* Y3As2PO12 (#21): MACE-MPA-0 (machine-learned potential) (remark: doubtful: the cell and its end members may not have kept one structure) mixing energy relative to YPO4 and YAsO4 in the P6222 structure 2.126 meV per atom